Simulation summary

Task: estimate the r²SCAN result for Au1 Ca1 (Cmcm).
Answer: field gradient Vzz (Au) 14.1 ×10²¹ V/m² and field gradient's asymmetry (Au) 0.54

Task: estimate the r2SCAN with HSE06 band edges result for a vanadium-on-bismuth antisite in Bi4 O11 V2 (P-1) (Wyckoff position 2i (0.26, 0.09, 0.35)) (remark: further charges may be stable).
Answer: zero phonon line (hole capture at charge +1) 2.43 eV, relaxation energy (hole capture at charge +1) 0.79 eV, mean phonon energy (hole capture at charge +1) 61 meV, lower bound on the Huang Rhys factor (hole capture at charge +1) 12.9, classical barrier to nonradiative capture (hole capture at charge +1) 0.84 eV and emission peak if radiative (hole capture at charge +1) 1.63 eV

Task: estimate the r2SCAN with HSE06 band edges result for Nb on Ti's site in Bi2Ti4O11 (C2/c) (site 8f at 0.05 0.25 0.64, in the growth that favours it most).
Answer: formation energy with Fermi level in mid gap -0.62 eV

Task: estimate the r²SCAN result for TbIr2Si2 (I4/mmm).
Answer: lowest plasmon 17.32 eV and width of hyperbolic range 0.00 eV

Task: estimate the r²SCAN result for Sc2IrSi2 (P4/mbm).
Answer: universal anisotropy index 5.6

Task: estimate the r2SCAN with HSE06's shift result for a-As15Sb19Se66.
Answer: calculated Tauc gap 1.504 eV and refractive index at 1550 nm 2.961

Q: What does r²SCAN give for W5Mo (Cmmm)?
A: The least unscreened plasma energy over polarisations is 7.17 eV and the lowest plasmon is 10.39 eV.

Task: estimate the r²SCAN result for ScHfCo4 (F-43m).
Answer: spin wave stiffness 317 meV Å² and exchange stiffness 6.3 pJ/m

Q: What does r2SCAN+SOC give for Rh5Pt6In (Cmmm)?
A: The orbital moments (spins along c, In) is -0.001 μB and the orbital moments (spins along b, In) is -0.002 μB.

Q: What does r²SCAN give for B1 Ir2 Zn1 (Cmcm)?
A: The field gradient Vzz (Ir) is -11.5 ×10²¹ V/m², the field gradient's asymmetry (Ir) is 0.79, the quadrupole coupling size (Ir) is 227 MHz and the highest NQR line (Ir) is 125 MHz.

Task: estimate the HSE06 result for Ba3 Ni1 O4 (R-3).
Answer: calculated band gap 3.59 eV

Q: What does r2SCAN with HSE06 band edges give for a chlorine atom occupying an oxygen lattice site in Ge3 O4 (P42/mbc) (8g site at (0.33, 0.83, 0.25), under growth conditions most favorable to the defect)?
A: The formation energy with Fermi level at valence band top (charge +1) is 0.52 eV.

Task: estimate the r2SCAN with HSE06 band edges result for a vacant oxygen site in Ca1 O6 V2 (C2/m) (most favourable growth environment for this defect, position 4i, (x, y, z) = (0.09, 0, 0.73)) (remark: further charges may be stable).
Answer: formation energy with Fermi level at valence band top (charge 0) 2.43 eV

Task: estimate the r²SCAN result for B1 Ca1 Y1 (Cmcm).
Answer: mean Bader basin volume (Ca) 25.4 Å³, mean Bader basin volume (Y) 33.3 Å³ and mean Bader basin volume (B) 16.6 Å³

Task: estimate the r2SCAN+SOC result for Mn1 Ta8 (I4/mmm).
Answer: magnetic anisotropy constant -1.28 MJ/m³ and magnetic anisotropy energy -1.3 meV per magnetic atom

Task: estimate the r2SCAN+SOC result for Au1 Ni1 Ti4 (P4/mmm).
Answer: orbital moments (spins along a, Ni) 0.024 μB

Q: What does r2SCAN+rVV10 with HSE06 band edges give for 1L-BiTeI/1L-InSe (remark: this method failed a lab check: barrier for holes)?
A: The hole barrier from the lower sheet into the upper is -0.164 eV.

Task: estimate the r2SCAN+rVV10 with HSE06 band edges result for Bi4Si3O12(100) (I-43d) covered by HfN(100) (Fm-3m) (remark: this method failed a lab check: a barrier's change between two metals on one substrate).
Answer: electron barrier 1.77 eV

Task: estimate the r2SCAN+U shifted to the HSE06 gap result for Ag1 Co1 F4 (P21/c).
Answer: direct absorption at 589 nm 45 per μm

Q: What does r2SCAN with HSE06 band edges give for an antimony atom occupying a germanium lattice site in Al4 Ge1 O8 (C2/m) (at the chemical potential limit most favorable to the defect)?
A: The formation energy with Fermi level in mid gap is 0.57 eV.

Task: estimate the HSE06 result for interstitial H in Ge3TeSe2 (P3m1).
Answer: transition level above valence band (+1/-1) 0.44 eV and transition level below conduction band (+1/-1) 0.26 eV

Task: estimate the r2SCAN+SOC result for Mn1 Zn1 Zr2 (P4/mmm).
Answer: orbital moments (spins along c, Zr) -0.019 μB, orbital moments (spins along c, Mn) 0.005 μB, orbital moments (spins along a, Zr) -0.023 μB and orbital moments (spins along a, Mn) -0.008 μB

Task: estimate the r2SCAN+SOC result for Hf2 Mn9 Zr1 (R-3m).
Answer: orbital moments (spins along a, Hf) -0.024 μB and orbital moments (spins along [0.50 1 −0.19], Hf) -0.028 μB

Q: What does r2SCAN+rVV10 give for Br6 Li2 U1 (P-31c)?
A: The formation energy with spin-orbit coupling is -1.672 eV/atom.

Task: estimate the r²SCAN result for Au2 In2 Ni3 (R-3m).
Answer: field gradient Vzz (Au) -9.54 ×10²¹ V/m², field gradient's asymmetry (Au) 0.00, quadrupole coupling size (Au) 126 MHz and highest NQR line (Au) 63.1 MHz

Q: What does r2SCAN+rVV10 with HSE06 band edges give for SrZrN2(10-14) (R-3m)/CaO(100) (Fm-3m)?
A: The valence offset (film less substrate) is 2.37 eV and the conduction offset (film less substrate) is -1.79 eV.

Task: estimate the HSE06+SOC result for conduction-band electrons in Fe1 Ni1 Sb2 Ti2 (R3m).
Answer: Seebeck coefficient at 600 K (doping 1e+18 per cm³) -816 μV/K, Seebeck coefficient at 600 K (doping 1e+19 per cm³) -618 μV/K, Seebeck coefficient at 600 K (doping 1e+20 per cm³) -420 μV/K and Seebeck coefficient at 600 K (doping 1e+21 per cm³) -225 μV/K

Task: estimate the HSE06+SOC result for the interface of In0.25Al0.75N with Al0.0625Ga0.9375N, pseudomorphic on GaN(0001).
Answer: electron barrier from the first layer into the second 0.052 eV

Q: What does r2SCAN+rVV10 give for Pd3S(001) (Cmcm) grown on ZrSe3(001) (P21/m) (remark: this method failed a lab check: work of separation)?
A: The work of separation is 1.13 J/m².

Q: What does r²SCAN give for Hf1 Nb1 Zr6 (Amm2)?
A: The elastic constant (C44) is 18.2 GPa.

Q: What does r²SCAN give for Co1 Rh1 Ta1 (P63/mmc)?
A: The Curie Weiss temperature is 98 K.

Q: What does r2SCAN+rVV10 give for FePd(001) (P4/mmm) grown on Co2FeSi(100) (Fm-3m)?
A: The work of separation is 6.47 J/m² and the contact potential is 0.07 eV.